First-principles data

Calculations on Mn7InN2 in #123 with r2SCAN, with independent particles yield a film's extinction coefficient k at 193 nm of 1.96 and a film's refractive index n at 193 nm of 1.47.
With r2SCAN+U, we obtain for Na5Mg3Sb2O10 in #1 a magnetic moment of 0.00 μB/atom.
Calculations on CaFeO2 in #113 with r2SCAN, with HSE06's ε∞ yield a largest coupling of a longitudinal thickness vibration of 3.0 %, a largest longitudinal piezoelectric voltage coefficient of 95.5 mV m/N, a largest harvesting figure e31,f²/ε of 10.4 GPa and a largest coupling of a shear thickness vibration of 15.7 %.
Calculations on Li3Ni4SbO8 in C2/m with r2SCAN+U yield a largest atomic moment of 1.68 μB, a magnetisation of 0.31 T and a lead of parallel spins over the best other order of -49 meV per magnetic atom.
Calculations on PrHfF7 in #4 with r2SCAN0 (remark: 4f moments left out) yield a magnetic moment of 0.00 μB/atom.
Calculations on the (110) surface of YRhGe2 in Cmcm with r²SCAN (remark: perhaps lowered by a distortion) yield a surface energy of 1.22 J/m2.
Calculations on Tm2SnTe in #166 (temperature: 300) with Boltzmann equation in r2SCAN+rVV10 yield a mean width of the phonons, as a share of their frequency, at 300 K by the Boltzmann equation in r2SCAN of 0.65 % and a share of the lattice thermal conductivity that is tunnelling between modes at 300 K by the Boltzmann equation in r2SCAN of 0.64 %.
With HSE06+D3, we obtain for Sn3Te4 in #166 a share of the heat-carrying phonons' scattering that is by four-phonon collisions at 300 K by the Boltzmann equation in HSE06 of 8.1 %, a free path beyond which half of the heat is carried at 300 K by the Boltzmann equation in HSE06 of 18.8 nm and a share of the lattice thermal conductivity in HSE06 at 300 K that is left in grains of 50 nm of 69.3 %.
Calculations on DyRu2Si2 in #139 with r²SCAN (remark: 4f levels left out) yield a calculated band gap of 0.00 eV.
Calculations on BaPo in Fm-3m (temperature: 300) with Boltzmann equation in PET-MAD, on a structure that the potential relaxed and DFT didn't yield a share of the lattice thermal conductivity that is tunnelling between modes at 300 K by the Boltzmann equation in a learned potential of 0.97 %, a share of the heat-carrying phonons' scattering that is by four-phonon collisions at 300 K by the Boltzmann equation in a learned potential of 16.2 %, a free path beyond which half of the heat is carried at 300 K by the Boltzmann equation in a learned potential of 27.7 nm, a lattice thermal conductivity along a at 300 K by the Boltzmann equation in a learned potential of 5.48 W/(m K), a lattice thermal conductivity along b at 300 K by the Boltzmann equation in a learned potential of 5.48 W/(m K) and a lattice thermal conductivity along c at 300 K by the Boltzmann equation in a learned potential of 5.48 W/(m K).
With PBEsol, we obtain for Nd2BiO2 in #139 a bulk modulus of 69 GPa.
With r2SCAN+rVV10, Reuss's bound at 300 K, we obtain for scheelite-type CaSeO4 a Reuss bulk modulus at 300 K by r2SCAN of 85.6 GPa.